vanadium nitride (VN) (No. 225), pressurized to 9 GPa by DFT (PBE) => DOS at EF 0.825 states/eV per atom, average Fermi velocity 4.619 10⁵ m/s
IrSn2 (Fm-3m), at 4 GPa by SCAN => density of states within about 0.2 eV of the Fermi energy 0.356 states/eV per atom, average Fermi velocity 8.739 10⁵ m/s
chromium manganese iron boride Cr4MnFeB4 (No. 83) by DFT (LDA) => density of states within about 0.2 eV of the Fermi energy 0.904 states/eV per atom, spin polarisation in the vicinity of the Fermi level -4.96 %, maximum site-projected spin moment 1.303 μ_B
tantalum niobium manganese boride TaNb2Mn3B3 (No. 51) by DFT (PBE) => lattice parameter a 10.59 Å, lattice constant b 3.110 Å, unit cell dimension c 6.129 Å